Computed values

## WSi2 (space group I4/mmm), calcium diffusion via vacancies, replacing silicon, with a silicon-site vacancy as its partner
optB86b-vdW on r2SCAN geometries results
remark: the same calculation in r2SCAN missed its lab check; may not be converged with the cell's size
extrinsic diffusion activation energy (fixed vacancy concentration): 0.50 eV

## RuSi (space group Pm-3m), zinc diffusion via vacancies, replacing ruthenium, with a ruthenium-site vacancy as its partner
PBEsol on r2SCAN geometries results
remark: the same calculation in r2SCAN missed its lab check; an upper bound
extrinsic diffusion activation energy (fixed vacancy concentration): 3.55 eV